Compound & Space group & System & Functional & Remark & Result \\
\hline
Y4AuCu2Zn & R-3m & (10-10) surface, 4.3 Å film & r2SCAN & - & mean distance to the nearest neighbour 2.805 Å; distance between the film's outermost nuclei 3.043 Å; shortest distance between two atoms 2.664 Å \\
Ca2Ag & P-62m & (10-10) surface, 7.1 Å film & PBEsol & doubtful & density of states within about 0.2 eV of the Fermi level 0.907 states/eV per atom \\
ZnAlPS & R3m & (11-20) surface, 13.4 Å film & r2SCAN & - & electron affinity 3.9 eV \\
TaRhZn2 & P4mm, no. 99 & neutral vacant Ta site (Va_Ta), 32-atom simulation cell & r2SCAN+D3(BJ) & - & density of states within about 0.4 eV of the Fermi level 0.441 states/eV per atom \\
CaPdBi & - & (110) thin film, roughly 7 Å in thickness, outermost Ca sites occupied by Y & LDA & doubtful & density of states within about 0.2 eV of the Fermi level 0.756 states/eV per atom \\
D022 NbAl3 & I4/mmm, no. 139 & Be-for-Al substitution (Be_Al) (site 2 of 2), sublattice concentration 1/27 & HSE06 & doubtful: it includes the strain energy of another functional's geometry & substitution energy 0.9 eV \\
MgAuCu2 & I4/mmm, no. 139 & (100) facet, t_film = 3.9 Å & HSE06 & - & work function 4.0 eV \\
Au6In2Sn & C2/m & (100) surface, 4.3 Å film & PBEsol & - & density of states within about 0.2 eV of the Fermi level 0.367 states/eV per atom \\
Ti3Cu2 & I4/mmm, no. 139 & (101) facet, t_film = 12.0 Å & HSE06 & doubtful: it includes the strain energy of another functional's geometry & surface energy 2.2 J/m² \\
Sc3RhIn3Sn2 & P31m, no. 157 & neutral vacant Sn site (Va_Sn), 27-atom simulation cell & MS0 & - & density of states within about 0.4 eV of the Fermi level 0.452 states/eV per atom \\
V-phase Sc2AlSi2 & - & - & BLYP & - & density of states within about 0.2 eV of the Fermi level 0.330 states/eV per atom \\
InAlTe3 & R3m & Pb substituting for Al, 1 in 7 & r2SCAN+rVV10 & doubtful: the result may have an error that comes from the set-up or the analysis & density of states within about 0.4 eV of the Fermi level 0.329 states/eV per atom \\
Ti3In3Al2 & P-62m & (10-10) surface, 6.4 Å film & r2SCAN & - & surface energy 1.4 J/m² \\
Nb3Ru & Cmcm, no. 63 & - & mBEEF & - & density of states within about 0.2 eV of the Fermi level 0.578 states/eV per atom \\
Ru2Co & P-6m2, no. 187 & (11-20) facet, t_film = 7.9 Å & PBEsol & - & net magnetic moment 0.5 μB per atom \\
Hf4Ti4C5 & R3m & - & HISS & doubtful: the average over energy may be far from the value at the Fermi level itself, and can even change the other way & density of states within about 0.4 eV of the Fermi level 0.309 states/eV per atom \\
TaTi2O6 & P-31m, no. 162 & (11-20) facet, t_film = 7.4 Å & r2SCAN & - & surface energy 1.2 J/m² \\
K2LiNiF6 & Fm-3m & - & HISS & - & largest spin moment on one atom 0.862 μB \\
Mo4Al3 & I4/mmm & - & r2SCAN-L & - & density of states within about 0.4 eV of the Fermi level 0.530 states/eV per atom \\
Si2C & I41/amd, no. 141 & (110) facet, t_film = 5.7 Å & HSE06 & - & calculated band gap 0.0 eV \\
HfPd2P2 & P-3m1, no. 164 & neutral Hf antisite on the P site (Hf_P), 30-atom simulation cell, with respect to the elemental phases & WC & doubtful: it includes the strain energy of another functional's geometry & formation energy 2.0 eV \\
ordered ZnGa1.5Al0.5O4 & R-3m, no. 166 & neutral vacant O site (Va_O) (next to 1 Al, 2 Ga and 1 Zn), 28-atom simulation cell & r2SCAN & - & mean outward shift of the defect site's first shell of neighbours -0.084 Å; largest shift of a host atom 0.335 Å \\
Ta2Mo & C2/m, no. 12 & - & OFR2 & - & density of states within about 0.4 eV of the Fermi level 0.867 states/eV per atom \\
CsVI3 & P63/mmc, no. 194 & - & PBEsol+U & not the ground state & net magnetic moment 0.6 μB per atom \\